DFT results

Pb6SSeTe4 (space group Cm)
functional: SCAN+rVV10
electron effective mass m*: 0.15 m0

MnLaNP (space group P4/nmm), -1.5% isotropic strain within the (001) plane
functional: PBEsol+DMFT
largest persistent d-electron local moment in the paramagnet: 1.213 μ_B
largest equal-time local magnetic moment of any d shell: 2.179 μ_B
effective mass enhancement: 2.766

BiCoLa4Sb (space group Amm2), -1.5% strain applied along the [100] axis
functional: PBEsol
average DOS within approximately ±0.2 eV of the Fermi level: 0.750 states/eV per atom
elastic strain energy: 1.959 meV atom⁻¹
σ_uniaxial (tensile > 0): -1.516 GPa

Sn2NbS6 (space group C2/m), at the lattice parameters of VSn2S6
functional: r²SCAN
average DOS within approximately ±0.2 eV of the Fermi level: 0.211 states/eV per atom

CsLiAg4Bi2 (space group P3m1)
functional: MACE-MPA-0 (machine-learned potential)
softest optical mode frequency at q = 0 (negative if unstable): 10.55 cm⁻¹

Mo3WO12 (space group Cm), +1% biaxial strain in the (001) plane
functional: r²SCAN+rVV10
remark: doubtful
electron effective mass m*: 1.05 m0

SbSeBr (space group P6_3mc)
functional: r²SCAN+D3(BJ)
V/N: 29.9 Å³ per atom

Mg3NiMn2 (space group P4/mmm), at the lattice parameters of Mn2NiAl3
functional: PBEsol+SOC
average DOS within approximately ±0.2 eV of the Fermi level: 0.580 states/eV per atom
maximum local spin moment: 2.649 μ_B
largest absolute orbital contribution to an atom's magnetic moment: 0.022 μ_B

BaSr3SeTe3 (space group Amm2), +1% biaxial strain in the (010) plane
functional: TPSSh
theoretical Eg (direct): 2.371 eV

Ga4InAlCu2La2 (space group Pmm2), -1.5% isotropic strain within the (100) plane
functional: r²SCAN+D4
average DOS within approximately ±0.2 eV of the Fermi level: 0.268 states/eV per atom

Zr3MnO8 (space group R-3m)
functional: rev-vdW-DF2
maximum local spin moment: 2.841 μ_B
optical transition energy (median): 5.695 eV

GaV3O8 (space group Cm), ferromagnetic (010) planes stacked antiferromagnetically
functional: GAM
magnetization M: 0.00 μ_B/atom

CuIr2Zr3 (space group Cmmm), uniaxially strained by -4.5% along [001], zero transverse strain
functional: WC
theoretical electronic band gap: 0.00 eV

ScSb2O4Cl (space group P4/mmm), at the lattice parameters of LuSb2O4Cl
functional: SevenNet-l3i5 (machine-learned potential)
modulus of rigidity (Hill average): 34.40 GPa
Hill-averaged Young's modulus: 88.95 GPa
C11: 177.6 GPa
C12: 103.5 GPa
C13: 25.80 GPa
C33: 75.96 GPa

InRu4Lu5 (space group P4/mmm), at the lattice parameters of Sc5Ru4In
functional: HSEsol+SOC
average DOS within approximately ±0.2 eV of the Fermi level: 0.393 states/eV per atom

V2CaO6 (space group C2/m)
functional: PBEsol
softest optical mode frequency at q = 0 (negative if unstable): 142.8 cm⁻¹
average ε∞: 5.298
long-wavelength index of refraction (isotropic average): 2.302